DFT results

Q: What does PBEsol on rescaled r²SCAN geometries give for an unsupported 1.06-nm-thick nanosheet with (110) faces, made of AlIr [Pm-3m] (slab of 5 atomic layers, ordered Cl adlayer (7.9 atoms/nm²) on the top surface, 300 K, transport along [001]) (remark: not checked against measurements; the adsorbed atoms are so close that they probably repel and overlap)?
A: The ballistic conductance per width (Fermi level shifted by -0.2 eV) is 10.1 G₀/nm, the ballistic conductance per width (Fermi level shifted by -0.1 eV) is 9.66 G₀/nm, the ballistic conductance per width (Fermi level shifted by +0.1 eV) is 8.66 G₀/nm and the ballistic conductance per width (Fermi level shifted by +0.2 eV) is 7.57 G₀/nm.

Q: What does r²SCAN+rVV10 give for the reaction H* + H* → H2(g) (recombinative desorption) at the two atoms of one dimer (Si-H and Ge-H) on hydrogen-passivated silicon (001) surface with 2×1 periodicity (2.36 nm² supercell) (remark: this method missed its lab check on barriers; a higher saddle may lie on the way; other bonds change too; the surface rearranged as it relaxed)?
A: The activation barrier is 2.28 eV and the reverse barrier (from the adsorbed products) is 0.49 eV.

Q: What does optB88-vdW//r²SCAN+rVV10 give for aniline adsorbed on bare W(110) (1.13 nm² cell) (remark: not checked against measurements)?
A: The molecular adsorption energy (negative if bound) is -2.91 eV.

Q: What does B2GP-PLYP-D3(BJ)//ωB97X-D3(BJ) give for the gas-phase dissociation Hf(OEt)4 → Hf(OEt)3 + OEt (remark: not checked against measurements; a structure keeps a stray imaginary mode)?
A: The bond dissociation energy at 0 K is 5.16 eV.

Task: estimate the r²SCAN on r²SCAN+rVV10 geometries result for a Si atom (in C6H16NSi; bonded to N and 2 C, and to O of the surface) of the adsorbed product of the step O-H* + SiMe3(NEt2) → O-SiMe2(NEt2)* + CH4 on α-cristobalite SiO2(101) slab with single (Q3) silanols at a coverage of 4.9 nm⁻² (surface coverage 0.61 nm⁻²) (remark: the product may have lower forms).
Answer: Bader charge of Si (ground state) 2.97 e, Bader charge of Si (with the core hole, counting its charge) 2.48 e and adsorbate's gain of Bader electrons with the core hole (which overstates the charge transfer) 0.21

Task: estimate the HSE06 ΔSCF on r²SCAN geometries result for an O atom (neighbours Ga at 1.90 Å (which has 4 O), Ga at 1.94 Å (3 O), Zn at 1.97 Å (4 O), Zn at 2.12 Å (4 O); 2.9 Å from the defect) at interstitial H (charge -1; as H on metal; nearest metals Ga at 1.6 Å, Ga at 1.9 Å, Ga at 2.6 Å, Zn at 2.7 Å and Zn at 3.2 Å) in a-Ga-Zn-O (cation ratio Ga:Zn = 2:1) (remark: not checked against measurements; a learned potential made the glass; usually not the lowest form at this charge; without the cell's charged background, about 0.2 eV higher per unit of positive charge).
Answer: core-level O 1s binding-energy shift (relative to its element's mean in the defect-free film) 0.34 eV

Task: estimate the PBE0-D3(BJ)//ωB97X-D3(BJ) result for the gas-phase ion-pair formation e⁻ + Mo(iPrCp)2 → Mo(iPrCp)⁺ (rearranged) + iPrCp⁻ + e⁻ (remark: not checked against measurements).
Answer: thermochemical threshold energy at 0 K 9.25 eV

Q: What does rev-vdW-DF2 on r²SCAN+rVV10 geometries give for the reaction Si-N + NH3 → Si-NH2 + H-N of one molecule with one Si-N bond in a-Hf2Si2O5N2 (at one 1.78 Å bond picked for a low transition state and for a low product, with the attacked Si bonded to 3 O and 1 N, and the leaving N to 3 Si at angles of 116° and 120° to the bond) (remark: not checked against measurements; a learned potential made the glass; the search is unsure in glasses with a metal)?
A: The energy of the molecule beside the bond before it reacts (relative to the free gas and the empty glass) is 0.00 eV.

Q: What does HSE06 give for interstitial Hf in diamond cubic Si [Fd-3m] (in its lowest form at each charge) (remark: the spin is unsure)?
A: The lowest principal value of the elastic dipole (positive if it expands the crystal) (charge +2, Fermi level at the valence band top) is 9.4 eV, the middle principal value of the elastic dipole (positive if it expands the crystal) (charge +2, Fermi level at the valence band top) is 9.4 eV and the highest principal value of the elastic dipole (positive if it expands the crystal) (charge +2, Fermi level at the valence band top) is 11.2 eV.

Q: What does r2SCAN give for the Frank-Shockley partial with b = 1/6⟨20-23⟩ in AlN [P63mc] (b = 1/6⟨2-203⟩, line direction ⟨11-20⟩, stacking fault on (0001), lowest-energy core structure found, dislocation dipole array with core separation 16 Å) (remark: the same calculation in HSE06 missed its lab check)?
A: The highest filled level above the bulk valence band (over both cores, with a bulk gap of 4.91 eV) is 2.06 eV and the lowest empty level above the bulk valence band (over both cores, with a bulk gap of 4.91 eV) is 3.12 eV.

Task: estimate the r2SCAN result for C on Si's site next to C on Si's site in 4H-SiC [P63mc] (4H polytype, charge +2, C1 symmetry, atom: the defect's C with the longer distance to its nearest C, with 3 C as neighbours) (remark: the structure may be metastable in r2SCAN; the structure changed as it relaxed; further local modes may be missing).
Answer: single-atom (Einstein) wavenumber (stiffest axis, with all other atoms held) 833 cm-1, single-atom (Einstein) wavenumber (middle axis, with all other atoms held) 826 cm-1 and single-atom (Einstein) wavenumber (softest axis, with all other atoms held) 658 cm-1

Q: What does PBEsol + Landauer transport give for the HCP Ru (0001)/rock-salt TiN (001) (6 atomic planes)/HCP Ru (0001) stack (bottom layer first, near-coincidence cell with 16, 11 and 16 surface unit cells, strain no more than 2.1%, twist angles between neighbouring crystals' close-packed directions θ1 = 4°, θ2 = 4°) (remark: the same calculation in r2SCAN missed its lab check on sharp joins of pure metals; an idealized interface; a lower structure may exist)?
A: The specific resistance is 1.91 fΩ m², the mean electron reflection probability is 76.2 % and the Landauer conductance per area is 0.3995 ×10¹⁵ S/m².

Q: What does r²SCAN+SOC + a Boltzmann size-effect model give for HfCo2Si2 [I4/mmm] (averaged over orientations, single crystal with fully diffuse surfaces) (remark: not checked against measurements; its bulk resistivity comes from a calculation that missed its lab check)?
A: The square-wire resistivity at 295 K (5 nm wide) is 44.3 μΩ cm, the square-wire resistivity at 295 K (10 nm wide) is 29.5 μΩ cm, the square-wire resistivity at 295 K (20 nm wide) is 21.9 μΩ cm and the square-wire resistivity at 295 K (50 nm wide) is 17.4 μΩ cm.

Q: What does HSE06 give for an N vacancy near the interface of Si3N4 on the polar faces of GaN (3.3 Å into the GaN from interface 2, the N face, (000-1), of GaN against Si3N4, at a site bonded to 4 Ga) (remark: one site in one model; this method missed its lab check)?
A: The effective correlation energy U (charge +2) is -0.05 eV, the effective correlation energy U (charge +1) is 2.28 eV and the effective correlation energy U (charge 0) is 0.07 eV.

Q: What does HSE06 give for polar orthorhombic (Pca21) Hf0.5Zr0.5O2 with Ta on 3.12% of the cation sites and N on 1.56% of the anion sites (stress-free, one quasi-random Zr16Hf15TaO63N cell, single domain, axis 1 the long one and 3 along the polarization as counted from fluorite) (remark: not checked against measurements)?
A: The elastic constant C11 is 364 GPa, the elastic constant C22 is 415 GPa, the elastic constant C33 is 410 GPa, the elastic constant C23 is 133 GPa, the elastic constant C13 is 103 GPa and the elastic constant C12 is 137 GPa.

Q: What does r²SCAN+rVV10 on rev-vdW-DF2 geometries give for an ordered monolayer of the phosphonic acid C11H23O3P (R-PO(OH)2 → RPO3H* + ½ H2, R = undec-10-enyl) on bare Co(0001) surface (4.76 molecules per square nanometre, with 1 in the computational cell) (remark: this kind of calculation missed its lab check; such changes were mostly too negative)?
A: The change in work function on coating is -1.34 eV.

Q: What does r²SCAN+SOC give for Mo6CdS8 [R-3] (r2SCAN-optimized geometry)?
A: The product ρλ of resistivity and mean free path (constant mean free path, along a) is 34.8 ×10⁻¹⁶ Ω m², the product ρλ of resistivity and mean free path (constant mean free path, along c) is 30.2 ×10⁻¹⁶ Ω m² and the product ρλ of resistivity and mean free path (constant mean free path, from the conductivity's mean over directions) is 33.1 ×10⁻¹⁶ Ω m².

Q: What does B2GP-PLYP-D3(BJ)//ωB97X-D3(BJ) give for the gas-phase dissociation SeCl(OiPr) → SeCl + OiPr (remark: not checked against measurements)?
A: The bond dissociation energy at 0 K is 2.44 eV.

Task: estimate the r²SCAN + Boltzmann transport with a constant relaxation time result for Al2Ba3Ge2 [Immm] (r2SCAN-optimized geometry with lattice parameters a < b < c) (remark: this method missed its lab check on Hall coefficients for a constant mean free path; a component's sign depends on the scattering that is assumed; so anisotropic that a polycrystal's value can lie far from the mean).
Answer: ordinary weak-field Hall coefficient at 295 K (negative if electron-like) (field along a) 45.5 ×10⁻¹⁰ m³/C, ordinary weak-field Hall coefficient at 295 K (negative if electron-like) (field along b) -6.49 ×10⁻¹⁰ m³/C, ordinary weak-field Hall coefficient at 295 K (negative if electron-like) (field along c) 3.62 ×10⁻¹⁰ m³/C and ordinary weak-field Hall coefficient at 295 K (negative if electron-like) (averaged over directions) 14.2 ×10⁻¹⁰ m³/C

Task: estimate the r2SCAN result for Si-doped antipolar orthorhombic Pbca HfO2 with 6.25% of the cation sites occupied by Si (in-plane cell vectors of the polar phase's (111) plane scaled by -2% biaxial strain, own orientation of lowest energy, one special quasi-random Hf30Si2O64 cell) (remark: not checked against measurements).
Answer: energy relative to the polar Pca21 film 6.8 meV per formula unit

Task: estimate the HSE06-D3(BJ)//r²SCAN+rVV10 result for Mo(C6H6)2 adsorbed on a full inhibitor layer of bis(dimethylamino)dimethylsilane (bound by SiMe2(NMe2)2 + H* → SiC4H12N* + C2H7N; 1.8 per nm²), less one molecule per cell, on amorphous Al2O3 with 7.2×10¹⁴ OH/cm² (surface cell area 1.11 nm²) (remark: not checked against measurements; a structure isn't fully relaxed; one patch of a glass that a learned potential made; the slab has a lower form).
Answer: molecular adsorption energy (negative if bound) -1.15 eV

Task: estimate the HSE06 on r²SCAN geometries result for an O atom (bonded to 3 In and 1 Zn at 1.95 to 2.43 Å) in a-In-Zn-O (cation ratio In:Zn = 5:1) (defect-free, melt-quenched sample 1) (remark: such values missed their lab check; a learned potential made the glass).
Answer: quadrupole coupling C_Q of ¹⁷O 4.01 MHz

Task: estimate the ωB97X-D3(BJ) result for gaseous CoI3⁻ (quartet, anion of: cobalt triiodide).
Answer: harmonic wavenumber (mode 1 of 6 in ascending order) 41 cm-1, harmonic wavenumber (mode 2 of 6 in ascending order) 42 cm-1, harmonic wavenumber (mode 3 of 6 in ascending order) 80 cm-1, harmonic wavenumber (mode 4 of 6 in ascending order) 139 cm-1, harmonic wavenumber (mode 5 of 6 in ascending order) 263 cm-1 and harmonic wavenumber (mode 6 of 6 in ascending order) 263 cm-1

Task: estimate the optB88-vdW//rev-vdW-DF2 result for the CH3C* adlayer on Ni–Si-terminated NiSi(010) (cell axes b < a < c) (supercell area of 1.16 nm²) (remark: not checked against measurements; the surface itself rearranges; at best metastable in rev-vdW-DF2).
Answer: mean formation energy per adsorbate (9.5 per nm², against CH4(g) and H2(g)) 2.23 eV

Q: What does DD-PBE0 on r²SCAN+rVV10 geometries give for perovskite SrTiO3 with 2 La for Sr and 2 Al for Ti in 8 formula units (one quasi-random cell, stress-free, space group Amm2) (remark: not checked against measurements)?
A: The calculated band gap is 3.43 eV.

Task: estimate the ωB97M-V//ωB97X-D3(BJ) result for the gas-phase dissociative electron attachment e⁻ + InH2(NHMe) → InH2 + NHMe⁻ (remark: not checked against measurements).
Answer: thermochemical threshold energy at 0 K 2.57 eV

Task: estimate the r²SCAN+rVV10 result for a ferroelectric Pca2_1 ZrO2(001) film sandwiched between Ru(0001) electrodes under short-circuit conditions (8 cation planes thick, hcp Ru strained to fit the film, abrupt single-domain model, polarization counted from cubic fluorite, planes counted from the interface that the polarization points away from) (remark: not checked against measurements; the electrode is strained by up to 5.5%).
Answer: density of states at the Fermi level in cation plane 7 0.0063 per eV per cation and density of states at the Fermi level in cation plane 8 0.13 per eV per cation

Task: estimate the r²SCAN+rVV10 result for a slab model of the tetragonal Hf0.5Zr0.5O2 (001) surface (P42/nmc, free-standing, 2 cation layers) (indices based on a 3.6 × 3.6 × 5.2 Å unit cell, Hf and Zr ordered on alternate planes, no adsorbates, symmetry fixed) (remark: not checked against measurements; keeps its phase only while its symmetry is held).
Answer: surface stress along the cell's 5.06 Å edge (positive if tensile) 1.77 N/m, surface stress perpendicular to the cell's 5.06 Å edge (positive if tensile) 1.66 N/m and magnitude of the shear surface stress along the cell's 5.06 Å edge 5.65 N/m

Task: estimate the ωB97M-V/SMD//B3LYP-D4 result for the first transition state in the aqueous cleavage of the Si-C bond of Si(CH2SiH3)2F-CH2SiH3 (a cluster model of SiC or SiCO) by OH⁻ (3 further explicit waters, etchant at 1 mol/L, associative path; at this point: Si-O forms).
Answer: Si-C Wiberg bond order (bond to the leaving group) 0.82, intrinsic atomic orbital charge on the central Si 1.61 e, intrinsic atomic orbital charge on the leaving C -1.09 e and Si-O Wiberg bond order (forming bond) 0.09

Q: What does LAK on r²SCAN geometries give for a Zn atom (bonded to 3 O; 3.64 Å from the defect) at an O vacancy (charge 0; the missing O was bonded to 1 In and 1 Ga; nearest metals In at 1.6 Å, Ga at 1.6 Å, In at 3.2 Å, Zn at 3.6 Å and Ga at 3.8 Å) in amorphous InGaZnO4 of low density (4.75 g/cm³) (remark: such values missed their lab check; a learned potential made the glass)?
A: The quadrupole coupling C_Q of ⁶⁷Zn is 51.5 MHz.

Q: What does r²SCAN-D4//ωB97X-D3(BJ) give for gaseous ZnMe(SH) (name: methyl(sulfanyl)zinc) (remark: not checked against measurements)?
A: The vertical ionization energy is 9.40 eV, the adiabatic ionization energy is 9.27 eV, the adiabatic electron affinity is 0.12 eV and the anion vertical detachment energy is 1.01 eV.

Task: estimate the r²SCAN+rVV10 result for Pd_W in free-standing monolayer 2H-WS2 (remark: an unsure charge correction; such values missed their lab check).
Answer: transition level above valence band (-1/-2) 2.51 eV, transition level below conduction band (-1/-2) -0.53 eV and transition level relative to the vacuum level (-1/-2) -3.45 eV